First-principles data

At the r²SCAN level, N_{i} in monoclinic ZrO2 (net spin 0 μB at charge -1 and 1 μB at charge -2) (remark: a lower electronic state was found; one charge is never the lowest (negative U); such values missed their lab check) shows a relaxation energy in charge state -1, from the equilibrium geometry of charge state -2 of 2.95 eV.
According to DD-r2SCAN + one-dimensional multiphonon theory with HSE06 coupling, Sb on Si's site in Si2N2O (space group Cmc21) (net spin 1 μB at charge -2 and 0 μB at charge -3, in a metastable form at charge -2) (remark: one charge is never the lowest (negative U); the same atoms are lower as another defect; the repulsion is overstated; such values missed their lab check badly, and real capture can be far faster) has a direct NMP electron capture cross section, 300 K, charge state -2 of 2.9e-21 cm².
According to HSE06 on r2SCAN geometries, an O atom (bonded to 2 In and 2 Zn; 3.39 Å from the defect) at an O vacancy holding one H (charge -1; as H on metal; the missing O was bonded to 4 Zn; nearest metals Zn at 1.7 Å, Zn at 1.7 Å, Zn at 1.9 Å, Zn at 2.3 Å and Zn at 3.2 Å) in a-InZnO (In:Zn = 1:2) (remark: such values missed their lab check; a learned potential made the glass; it may ionize in a larger cell; metals trap two of the electrons, and in HSE06 such forms are almost never as stable as charge +1; the sign means little, as η is near 1) has a ¹⁷O C_Q of -2.99 MHz.
According to r²SCAN, an O atom (bonded to 1 In and 2 Ga; 3.14 Å from the defect) at an O vacancy (charge +2; the missing O was bonded to 1 In and 3 Ga; nearest metals Ga at 2.1 Å, Ga at 2.2 Å, Ga at 2.3 Å, In at 2.5 Å and Ga at 3.1 Å) in a-In–Ga–Zn–O with cation ratio In:Ga:Zn = 1:4:1 (remark: not checked against measurements; a learned potential made the glass; includes a lasting rearrangement of the glass; without the cell's charged background, about 0.2 eV higher per unit of positive charge; with the core hole its sign may differ) has an O 1s XPS binding energy shift (initial-state approximation) referenced to the mean of all O sites in the defect-free film of 0.06 eV and an initial-state contribution to the O 1s binding energy shift, referenced to the same atom with no defect present of -0.07 eV.
According to HSE06, the Va_{O}–Y_{Al} pair in α-Al2O3 (charge +1, spin 1/2, about C1 symmetry, nucleus: O with 4 Al at 1.91 to 1.98 Å, 4.24 Å from the atom with the most spin) has an isotropic hyperfine parameter a for ¹⁷O of -24.3 MHz, an anisotropic ¹⁷O hyperfine coupling constant b (A∥ = a + 2b) of -4.21 MHz, a ¹⁷O quadrupole coupling constant of 2.90 MHz, a quadrupolar asymmetry parameter ηQ of 0.34, a Voronoi atomic spin population ρ of 0.033 electrons and an atomic s spin population ρs (PAW sphere) of 0.003 electrons.
According to ωB97M-V/SMD//B3LYP-D4 with no outer waters, aqueous-phase [Mn(C2H3O2)(H2O)5]2+ (octahedral, quintet, ligand bound by 1 carboxyl O; ligand, in any protonation state: acetate) has a WBI(Mn–O_carboxyl) of 0.57, a smallest WBI between Mn and a coordinated water molecule of 0.17 and a highest WBI among the Mn–H2O bonds of 0.37.
At the r2SCAN+rVV10 level, a single W adatom on one layer of pseudomorphic Rh on Ir(111) (remark: this method missed its lab check on metal adatoms; the program warned about an electronic state; the added element's arrangement is assumed) shows an energy of adsorption from the free atom (negative for stable adsorption) of -6.334 eV.
According to r2SCAN+rVV10//rev-vdW-DF2, the SiH3N(CH3)2 adsorbate on a tetragonal WSi2(112) slab with Si termination and a pre-existing Br adlayer of 6.4 atoms nm⁻² (1.24 nm² cell) (remark: the same calculation in rev-vdW-DF2 missed its lab check on clean surfaces; the surface itself rearranges; the layer has a lower arrangement that the search missed; it binds differently on the clean surface) has an adsorption energy difference from the bare surface (positive if weaker) of 0.96 eV.
According to harmonic transition-state theory on optB88-vdW//rev-vdW-DF2, the reaction Mo(CH2CHCH2)Cp(CO)2* → Mo(CH2CHCH2)(CO)2* + (Cp)* on Mo(321) precovered with 10.8 H per nm² (1.67 nm² cell) (remark: the same calculation in rev-vdW-DF2 missed its lab check on clean surfaces' barriers; the barrier may be too high, as the path starts above the reactants' lowest state; may be too fast, as any rise to the separated fragments isn't counted) has a common logarithm of the reaction probability per surface collision from the gas phase at 300 °C, layer blocking not included of 0.0.
At the DLPNO-CCSD(T)/CBS//B3LYP-D4 plus ωB97M-V/SMD solvation level, the hydrolytic cleavage by H3O⁺(aq) of the Si–O bond in Si(OH)3-OH (2 further explicit waters, etchant at 1 mol/L, associative path) (remark: this method missed its lab check; the change with temperature is unreliable; probably too high, as the hydronium must stay beside the bond) shows a log10 of the Eyring rate constant per bond (s⁻¹) at 80 °C and 1 M etchant of 2.5 and a log10 of the Eyring rate constant per bond (s⁻¹) at 160 °C and 1 M etchant of 3.0.
At the ωB97M-V//ωB97X-D3(BJ) level, the product complex of the gas-phase protolysis Rh(EtCp)(CO)2 + HCl → RhCl(CO)2 + EtCpH (singlet; EtCpH: 1-ethylcyclopentadiene) (remark: not checked against measurements) shows an enthalpy at 298 K with respect to the infinitely separated reactants of -25.4 kJ mol⁻¹.
According to rev-vdW-DF2, the band of the torsion of OH bonded to Si (one mode per cell) at the reacting site before the step Hf-O-H* + InMe3 → Hf-O-InMe2* + CH4 (earlier: HfCl4 binds at O-H and loses Cl as HCl, then H2O replaces the grafted group's Cl with OH, releasing HCl (three times)) on (101) surface of α-cristobalite SiO2 with 4.9 Q³ silanols/nm² (1.6 nm² cell) (remark: such values missed their lab check in r2SCAN+rVV10) has a ν̃_harm of 798 cm^-1.
At the PBEsol ΔSCF on r2SCAN+rVV10 geometries level, an O atom (in a molecule with no bond to the surface; bonded to C; accepting an H bond from O) of intact adsorbed EtCOOH on Si(100)-(2×1), with one OH and one H on each dimer, and every OH on the same side of the row (coverage 0.85 per nm²) (remark: the surface is metastable, as it has a lower form; at best metastable, as a reacted form is lower) shows an O 1s core-level binding energy (CLBE, from the surface's pre-adsorption vacuum level, aligned to one measured peak) of 536.61 eV.
According to RPBE on r2SCAN geometries, Sn diffusing by the vacancy mechanism in NbAl3 (space group I4/mmm, tetragonal) (on Al's site, paired with a vacancy of Al) (remark: not checked against measurements) has a solute–vacancy binding energy (positive = attractive) of 0.41 eV.
At the RPBE//rev-vdW-DF2 level, the reaction Rh(CH2CHCHCH2)(Cp)* + H* → Rh(CH2CHCHCH2)* + CpH* on Rh(100) (remark: an adsorbate's ring lies on the surface, and has nearly left its metal; the saddle is only one stage's, and another may be higher; DFT didn't follow the whole path) shows a reaction barrier referenced to the separately adsorbed reactants of 0.80 eV.
At the HSE06 on r2SCAN geometries level, an O atom (bonded to 3 In; 2.85 Å from the defect) at an O vacancy holding two H (charge +2; as one H on metal and a hydroxyl; the missing O was bonded to 3 In; nearest metals In at 2.1 Å, In at 2.1 Å, In at 2.2 Å, In at 3.0 Å and In at 3.5 Å) in amorphous In-Ga-Zn oxide (In:Ga:Zn = 4:1:1) (remark: such values missed their lab check; a learned potential made the glass; the structure isn't a minimum in HSE06; the sign means little, as η is near 1) shows a ¹⁷O C_Q of 3.78 MHz.
At the LAK on r2SCAN geometries level, diamond:Tl (Fd-3m host, 1.56% Tl occupancy of the C sites, 2.8×10²¹ dopants per cm³) (periodic array of neutral dopants, at the undoped r2SCAN lattice, no spin-orbit coupling) (remark: not checked against measurements; the valence band edge is ill-defined) shows a calculated first moment of the lowest majority-spin in-gap impurity band above the VBM of 0.54 eV, a calculated lowest majority-spin in-gap impurity band, lower edge relative to the valence band maximum of 0.30 eV, a calculated lowest majority-spin in-gap IB top above the VBM of 1.30 eV, an occupation of the lowest majority-spin impurity-derived band between the VBM and CBM of 100 %, a Tl-projected weight of the lowest spin-majority gap impurity band of 28 % and a percentage of the lowest majority-spin in-gap impurity band on the neighbors of Tl of 39 %.
At the r²SCAN level, the 13 O atoms (those within 4 Å of the defect) at an O vacancy (charge 0; the missing O was bonded to 4 In; nearest metals In at 1.8 Å, In at 2.0 Å, In at 2.4 Å, In at 2.6 Å and In at 3.3 Å) in amorphous In-Ga oxide (In:Ga = 3:1) (remark: not checked against measurements; a learned potential made the glass; it may ionize in a larger cell) shows a mean O 1s binding energy shift in the initial-state approximation, relative to the same atoms without the defect of 0.10 eV.
According to r²SCAN, Ga diffusing by the vacancy mechanism in ScAl (space group Pm-3m, cubic) (starting from Ga on Sc's site and a vacancy of Sc, whose lowest pair has Ga moved to Al's site) (remark: this method missed its lab check; the whole cell distorts, so it may depend on the cell's size; an upper bound) has an activation energy of diffusion at a fixed vacancy concentration of 0.92 eV.
According to LAK on r2SCAN geometries, a Zn atom (bonded to 4 O; 3.86 Å from the defect) at an O vacancy holding one H (charge -1; as H on metal; the missing O was bonded to 1 In and 3 Zn; nearest metals Zn at 1.9 Å, Zn at 2.0 Å, Zn at 2.1 Å, In at 2.2 Å and Zn at 3.1 Å) in a-InZnO (In:Zn = 1:3) (remark: such values missed their lab check; a learned potential made the glass; it may ionize in a larger cell; metals trap two of the electrons, and in HSE06 such forms are almost never as stable as charge +1) has a ⁶⁷Zn C_Q of 20.4 MHz.
At the HSE06 on r2SCAN+rVV10 geometries level, 2H-WS2 (P63/mmc) substitutionally doped with zirconium to 7.7×10²⁰ cm⁻³ (4.17% of the tungsten sites) (bulk layered crystal, periodic array of neutral dopants, at the undoped r2SCAN+rVV10 lattice, no spin-orbit coupling) (remark: not checked against measurements) shows an energy of the conduction-band valley on the K→H line at 0.25 of its length relative to the CB minimum, undoped host of 0.122 eV and a change on doping of the conduction-band valley energy at 0.25 from K to H relative to EC of 0.036 eV.
At the harmonic transition-state theory on r2SCAN+rVV10//rev-vdW-DF2 level, the reaction Al(iPr-amd)(C2H5)* → Al(C2H5)* + iPr-amd* on Al/Cu-terminated η2-CuAl(001) (axes b < c < a) (iPr-amd: N,N'-diisopropylacetamidinate) (remark: the same calculation in rev-vdW-DF2 missed its lab check on barriers; a much lower path may exist) shows a log10 of the forward rate constant in s⁻¹ at 200 °C of 0.0, a log10 of the forward rate constant in s⁻¹ at 300 °C of 2.6, a log10 of the forward rate constant in s⁻¹ at 400 °C of 4.4 and a log10(k_rev/s⁻¹) at 300 °C, per site at unit coverages of 5.1.
According to r2SCAN+rVV10//rev-vdW-DF2, gaseous Ga2(C11H23NO3)2(Me)2 in the saturated vapor over solid Ga2(C11H23NO3)2(Me)2 (C11H23NO3 has SMILES COCCN(CC(C)(C)[O-])CC(C)(C)[O-]) (molecular crystal, space group P-1, 1 formula unit per primitive cell, hypothetical packing copied from the Al analogue) (remark: the same calculation in rev-vdW-DF2 missed its lab check on differences between like compounds; melting and decomposition are ignored) has a gas-phase mole fraction at the 1 Torr saturation temperature of 0.49.
According to r2SCAN molecular dynamics, the recoil ejection of Hf(NH3) from the surface of aminated monoclinic HfO2(001), with 3.8 bridging NH2 and 3.8 bridging OH per nm², then modified (added HF: 0.9 per nm²) (kick along the outward normal to the group Hf(NH3) as a whole, which has 5 Hf-O and 1 Hf-F bonds to the surface and whose Hf lies 2.72 Å below the highest atom, 1.06 nm² cell at 0 K, one trajectory after a recoil of 19.27 eV, the departing fragment being the kicked atoms with any ligands that hung on them, less any that have broken away) (remark: may be off, as the trajectory didn't conserve energy well) has a surface-ward force on the departing fragment at 130.3 fs of 0.83 eV/Å, a surface-ward force on the departing fragment at 161.8 fs of 1.15 eV/Å, a surface-ward force on the departing fragment at 196.3 fs of 3.28 eV/Å, a surface-ward force on the departing fragment at 241.3 fs of 0.39 eV/Å, a surface-ward force on the departing fragment at 292.3 fs of -2.27 eV/Å and a surface-ward force on the departing fragment at 347.8 fs of 0.81 eV/Å.
At the harmonic transition-state theory on optB88-vdW//rev-vdW-DF2 level, the reaction Ru(Me-amd)2(CO)2* → Ru(Me-amd)2(CO)* + CO* on Ru(0001) precovered with 4.4 C2H5 per nm² (1.59 nm² cell, Me-amd: N,N'-dimethylacetamidinate) (remark: the same calculation in rev-vdW-DF2 missed its lab check on clean surfaces' barriers; the barrier may be too high, as the path starts above the reactants' lowest state; the layer rearranges into a higher form than its reference, and a lower one may exist; the search may have missed a lower arrangement of the layer; may be too fast, as any rise to the separated fragments isn't counted) shows a common logarithm of the reaction probability per surface collision from the gas phase at 300 °C, layer blocking not included of 0.0.
At the LAK on r2SCAN geometries level, an O atom (bonded to 2 In and 2 Ga at 1.93 to 2.39 Å) in amorphous In-Ga-Zn oxide (In:Ga:Zn = 2:3:1) (defect-free, quenched sample 3) (remark: such values missed their lab check; a learned potential made the glass) shows a ¹⁷O C_Q of 2.10 MHz.
At the r²SCAN level, Cu on Al's site at the Al core of the 90° Shockley partial in AlAs (space group F-43m) (Burgers vector 1/6⟨112⟩, line along ⟨110⟩, glide plane (111), core structure: glide set, with the double-period reconstruction, one defect per 16.1 Å of line) (remark: this method missed its lab check in Si; includes the potential of a charged line, which depends on the cell) shows a segregation energy to the dislocation with EF at VBM + 0.78 eV, sign chosen so that positive means attraction of 1.92 eV and a segregation energy to the dislocation with EF at VBM + 1.29 eV, sign chosen so that positive means attraction of 0.78 eV.
According to r2SCAN+rVV10, a single quintuple layer of AlGaTe3 in the α-In2Se3 type with Te-Al-Te-Ga-Te atomic sheets from the bottom (the polar form is the one with its fourfold metal below, in a form with sixfold metals and the middle anion off-centre, on the polar form's lattice) (remark: not checked against measurements; the gap closes away from the polar form, so it's sensitive to the k-mesh; the polar form is unstable) has an energy difference ΔE with respect to the polar phase of 1.12 meV per 5-atom cell.
At the r²SCAN level, interstitial Co in amorphous TeO2 (charge -1, Fermi level at mid-gap, mean over cells' lowest sites) (remark: not checked against measurements; a learned potential made the glass; charge or spin leaves the guest in some cells) shows a solution energy relative to bulk Co of 0.80 eV and a solution energy relative to an isolated Co atom of -3.83 eV.
At the HSE06 (relaxed in HSE06) level, H_i defect in amorphous In-Si-Zn oxide, cation ratio In:Si:Zn = 3:1:2 (145-atom sample no. 4) (remark: a learned potential made the glass; the activation energy is too high, to judge by measurements on In-Ga-Zn oxides) shows a migration energy for long-range transport measured from the global-minimum site, charge state +1 of 1.16 eV.
At the PBEsol ΔSCF on r2SCAN+rVV10 geometries level, a surface Ta atom (bonded to 5 O, and to N of the adsorbate; 3.8 Å below the adsorbate-free surface's top heavy atom) beside intact adsorbed aniline on amorphous Ta2O5 with 4.7 OH per nm² (coverage 0.79 per nm²) (remark: its lab check passed, but had no case like this; one small patch, and a learned potential made the glass; the surface is metastable, as it has a lower form; less sure for a transition metal in a compound) shows a Ta 4f7/2 relative binding energy (substrate line set to zero) of -0.29 eV.
According to ωB97X-D3(BJ), an intermediate complex in the ligand exchange Ir(CH3)3F3 + Al(CH3)3 → Ir(CH3)4F2 + Al(CH3)2F in the gas phase (doublet, whose only reacting bonds are the old Al-C and the new Al-F, off the path) has an interatomic distance R(Ir-F) for the bond cleaved during the reaction of 3.41 Å, an Ir–F Mayer BO (bond cleaved in the reaction) of 0.03, an interatomic distance R(Al-C) for the bond cleaved during the reaction of 2.36 Å, an Al–C Mayer BO (bond cleaved in the reaction) of 0.45, an Ir-C bond distance (bond that forms during the reaction) of 4.69 Å and a MBO of the Ir–C bond that forms in the reaction of 0.00.